[r2SCAN+rVV10] polar o-phase (Pca21) Hf₀.₅Zr₀.₅O₂ (011) film with 8 layers of metal ions and vacuum on both sides, P ∥ c, alternating Hf/Zr planes, 1 × (OH⁻ on the P+ face, H⁺ on the P− face) adsorbed per 37 Å² (remark: not checked against measurements): vertical distance from cation layer 7 to cation layer 8, counted from the surface with positive bound charge = 1.608 Å